First-principles data

transition-state theory with Eckart tunneling on ωB97M-V//ωB97X-D3(BJ) run on gas-phase protolysis Pt(CH3)2Cp(OH) + H2O → Pt(CH3)Cp(OH)2 + CH4 (remark: this method missed its lab check on rates; part of the path wasn't followed, so the barrier may be higher) finished: log10 of the bimolecular rate constant in cm³/(molecule·s) at 100 °C (high-pressure limit) = -38.5, log10 of the bimolecular rate constant in cm³/(molecule·s) at 200 °C (high-pressure limit) = -33.3, log10 of the bimolecular rate constant in cm³/(molecule·s) at 300 °C (high-pressure limit) = -29.9, log10 of the bimolecular rate constant in cm³/(molecule·s) at 400 °C (high-pressure limit) = -27.5
transition-state theory with Eckart tunneling on PW6B95-D3(BJ)//ωB97X-D3(BJ) run on BF2CH3 + HF → BF3 + CH4 (gas-phase protonolysis) (remark: the same calculation in ωB97M-V missed its lab check on rates) finished: log10 of the bimolecular rate constant in cm³/(molecule·s) at 100 °C (high-pressure limit) = -28.3, log10 of the bimolecular rate constant in cm³/(molecule·s) at 200 °C (high-pressure limit) = -25.3, log10 of the bimolecular rate constant in cm³/(molecule·s) at 300 °C (high-pressure limit) = -23.3, log10 of the bimolecular rate constant in cm³/(molecule·s) at 400 °C (high-pressure limit) = -21.9